{"compound": "orthorhombic Au2Pd3Ti", "space_group": "Cmmm, #65", "method": "HSE06", "softest optical mode frequency at q = 0 (negative if unstable) [cm⁻¹]": 82.55}